{"compound": "(0001) β-Si3N4 bearing 6.0 Si-H bonds and 6.0 NH groups per nm²", "system": "etch step (*N)2(*NH)SiH + H2O(g) → (*N)2SiH(OH)···*NH2 (H2O adding across the Si-N back bond (to *NH)), 1.50 nm² supercell", "method": "HSE06-D3(BJ)//r2SCAN+rVV10 with a CCSD(T) cluster correction", "remark": "not checked against measurements", "adsorption energy before reaction (negative if bound) [eV]": -0.36, "reaction energy (from the separated reactants to the product) [eV]": 0.60}
{"compound": "dimerized silicon (100)-(2×1) with one Si–H bond per dimer atom", "system": "reaction Si-H* + B(OEt)3 → Si-B(OEt)2* + EtOH (ligand exchange on a hydrogen-ended surface), 1.18 nm² surface cell", "method": "r2SCAN+rVV10", "remark": "not checked against measurements", "adsorption energy before reaction (negative if bound) [eV]": -0.53, "reaction energy (from the separated reactants to the separated products) [eV]": 1.10, "reaction energy (from the separated reactants to the separated products, at the best site found) [eV]": 1.00, "reaction energy (from the separated reactants to the adsorbed products, before desorption) [eV]": 0.73, "desorption energy of the gaseous product [eV]": 0.37}
{"compound": "transfer of one chlorine atom from SiH3Cl* to the surface, leaving SiH3*, on CoSi(100) (Co/Si-terminated, 4.3 preadsorbed PF3/nm²)", "system": "1.17 nm² surface supercell", "method": "harmonic transition-state theory on RPBE//rev-vdW-DF2", "remark": "it may split as it lands", "log10 of the forward rate constant in s⁻¹ (200 °C)": 0.0, "log10 of the forward rate constant in s⁻¹ (300 °C)": 2.1, "log10 of the forward rate constant in s⁻¹ (400 °C)": 3.5}
{"compound": "step H2O* → OH* + H* on p-cymene-precovered Ru(10-15) (0.6 p-cymene/nm²)", "system": "1.69 nm² cell, cymene: p-cymene", "method": "harmonic transition-state theory on optB88-vdW//rev-vdW-DF2", "remark": "the same calculation in rev-vdW-DF2 missed its lab check on clean surfaces' barriers; the search may have missed a lower arrangement of the layer", "log10 of the forward rate constant in s⁻¹ (200 °C)": 7.6, "log10 of the forward rate constant in s⁻¹ (300 °C)": 8.5, "log10 of the forward rate constant in s⁻¹ (400 °C)": 9.1, "log10 of the backward rate constant in s⁻¹ (300 °C, per site at unit coverages)": 0.5}
{"compound": "reaction CH3OH* + F* → CH3O* + HF* on Ir(211) precovered with 12.8 F per nm²", "system": "1.09 nm² surface supercell", "method": "optB88-vdW//rev-vdW-DF2", "remark": "not checked against measurements; the layer rearranges into a higher form than its reference, and a lower one may exist; an adsorbed state may be short-lived", "reaction energy (each species adsorbed separately) [eV]": 0.73}
{"compound": "0.5 ML O(3-fold hollow)/Mo(110)-(2×1)", "system": "C atom (in C9H17N2Zr; bonded to H, 2 C and Zr; one of 5 alike) of reacted ZrCp(NMe2)3 (split into C9H17N2Zr (on Mo and O) and C2H6N (on Mo)), adsorbed at an areal density of 0.89/nm²", "method": "RPBE ΔSCF on r2SCAN+rVV10 geometries", "remark": "not checked against measurements; other products may be lower", "core-level C 1s binding-energy shift (relative to C bonded to H, 2 C and Zr in gaseous ZrCp(NMe2)3, after adding the adsorbate-free surface's work function) [eV]": 0.03}
{"compound": "gas-phase ion-pair formation e⁻ + InH2(NMe2) → InH2⁻ + NMe2⁺ (rearranged) + e⁻", "method": "PBE0-D3(BJ)//ωB97X-D3(BJ)", "remark": "not checked against measurements", "thermochemical threshold energy at 0 K [eV]": 7.13}
{"compound": "cleavage of the Si–C bond in SiF3-CH2Si(OH)3 (model cluster for SiC or SiCO) by aqueous HF2⁻", "system": "1 M etchant, 3 more waters treated explicitly, associative channel", "method": "LC-ωPBE-D3(BJ)/SMD//B3LYP-D4", "remark": "this method missed its lab check", "Gibbs energy of the product complex relative to the separated reactants (25 °C) [kJ/mol]": -124.9}